Task: estimate the ωB97M-V//ωB97X-D3(BJ) result for the gas-phase DEA reaction ZrOBr + e⁻ → ZrO⁻ + Br (remark: not checked against measurements).
Answer: 0 K thermochemical threshold energy 2.97 eV

Q: What does scalar-relativistic r2SCAN give for a single gas-phase pair of neutral C and Mn atoms (positive sign corresponds to δ+ on Mn, lowest electronic state obtained)?
A: The μ(R = 0.35 Å) is -2.25 D, the μ(R = 0.4 Å) is -2.67 D, the μ(R = 0.45 Å) is -3.10 D, the μ(R = 0.5 Å) is -3.46 D, the μ(R = 0.6 Å) is -3.71 D and the μ(R = 0.7 Å) is -2.24 D.

Task: estimate the GGA-PBEsol result for the band of the Si-H stretch of SiH bonded to three Si (2 modes per cell) at the reacting site before the step Si-H* + MoO2Cl2 → Si-MoO2Cl* + HCl on Si(100)-(2×1), with one H on each dimer atom (1.2 nm² cell).
Answer: average bond length for the stretching mode 1.506 Å

Task: estimate the optB86b-vdW result for bilayer α-In2Se3 with oppositely polarized layers (tetrahedral sides outward) sliding from AbBcA BaCcB into AbBcA CbAaC registry (site order: bottom to top, uppercase = anion) (remark: the same calculation in r2SCAN+rVV10 missed its lab check; a layer's own planes slip at some shifts, so it may keep its form only by symmetry; sensitive to the choice of valence shells).
Answer: shear domain wall width (Frenkel-Kontorova model) 3.19 nm

Q: What does r²SCAN give for migration of the C interstitial in Rh in Fm-3m (highest-energy TS for 3D migration, C neighbors: 4 Rh)?
A: The shortest C-Rh interatomic distance is 1.83 Å, the separation of the carbon atom from the closest ideal C-neighboring rhodium lattice site is 1.56 Å and the jump length of C is 1.64 Å.

Q: What does transition-state theory on rev-vdW-DF2//r2SCAN+rVV10 give for an inhibitor layer of diethyl sulfide (bound by Et2S → Et2S*) on a-HfO2 with a surface OH coverage of 6.7 per nm² (1.19 nm² surface unit cell, packing density 0.8 molecules/nm²) (remark: r2SCAN+rVV10 missed its lab check on layers' densities and losses; one patch of a glass that a learned potential made; this layer may not form)?
A: The log10 of the first-order rate constant for molecular desorption in s⁻¹ at 150 °C is 5.9, the log10 of the first-order rate constant for molecular desorption in s⁻¹ at 250 °C is 8.0, the log10 of the first-order rate constant for molecular desorption in s⁻¹ at 350 °C is 9.4 and the log10 of the first-order rate constant for molecular desorption in s⁻¹ at 450 °C is 10.4.

Q: What does r²SCAN give for a freestanding (110) thin film (t = 5.06 nm) of Cu in Fm-3m (number of atomic layers N = 40) (remark: this method missed its lab check on elements' work functions)?
A: The work function is 4.35 eV.

Task: estimate the binary-encounter-Bethe (BEB) theory on Hartree-Fock orbitals with an ωB97M-V threshold result for gaseous VMe4 (name: tetramethylvanadium) (remark: not checked against measurements; Hartree-Fock's electronic state may differ from DFT's).
Answer: σ_max (total electron-impact ionization) 15.9 Å² and electron energy at which the ionization cross section peaks 74 eV

Q: What does PBE0-D3(BJ)//ωB97X-D3(BJ) give for the gas-phase dissociative electron attachment e⁻ + Ga(O)Me → GaO + CH3⁻ (remark: not checked against measurements)?
A: The 0 K thermochemical threshold energy is 2.90 eV.

Task: estimate the transition-state theory on HSE06-D3(BJ)//r2SCAN+rVV10 result for (dimethylamino)dimethyl(3,3,3-trifluoropropyl)silane adsorbed on amorphous Si3N4 with 4.3×10¹⁴ cm⁻² NH2 and 4.3×10¹⁴ cm⁻² NH (lateral cell area: 1.16 nm²) (remark: not checked against measurements; one patch of a glass that a learned potential made; the slab has a lower form).
Answer: Arrhenius activation energy of molecular desorption at 250 °C 0.79 eV, log10 of the first-order rate constant for molecular desorption in s⁻¹ at 150 °C 9.3, log10 of the first-order rate constant for molecular desorption in s⁻¹ at 250 °C 11.1 and log10 of the first-order rate constant for molecular desorption in s⁻¹ at 350 °C 12.3

Q: What does PBE0-D3(BJ)//ωB97X-D3(BJ) give for gaseous PbI3 (name: lead triiodide) (remark: not checked against measurements; probably a little low, as the bonds to iodine come out too short)?
A: The VEA is 3.59 eV and the VDE of the anion is 4.15 eV.

Task: estimate the HSE06 on r2SCAN geometries result for a Zn atom (bonded to 4 O; 3.59 Å from the defect) at an O vacancy (charge 0; the missing O was bonded to 2 In and 1 Zn; nearest metals In at 1.6 Å, In at 1.7 Å, Zn at 2.2 Å, Ga at 3.2 Å and Zn at 3.3 Å) in amorphous InGaZnO4 of low density (5.24 g/cm³) (remark: such values missed their lab check; a learned potential made the glass).
Answer: ⁶⁷Zn quadrupolar coupling constant C_Q 24.8 MHz